[DFT-r2SCAN] LaY2Ni (Pnma): stiffness matrix element C44 = 17.8 GPa, stiffness matrix element C55 = 20.6 GPa, stiffness matrix element C66 = 23.3 GPa
[DFT-r2SCAN] Sr7Au3 intermetallic (No. 186): reflectance at 450 nm = 64 %, reflectance at 550 nm = 70 %, reflectance at 633 nm = 67 %, reflectance at 650 nm = 67 %
[r2SCAN shifted to the HSE06 gap] orthorhombic LuGaO3: lowest photon energy with direct absorption coefficient α_dir ≥ 1 μm⁻¹ = 5.78 eV, calculated energy difference ΔE (absorption onset minus band gap) = 0.04 eV, lowest photon energy with direct absorption coefficient α_dir ≥ 10 μm⁻¹ = 6.39 eV, direct absorption coefficient at 589 nm = 0.00 per μm, ideal solar conversion efficiency of a 0.5 micron thick PV cell without phonon-assisted absorption = 0.0 %
[DFT-r2SCAN] stannite-type Cu2FeGeSe4: magnetic moment per atom = 0.00 μB/atom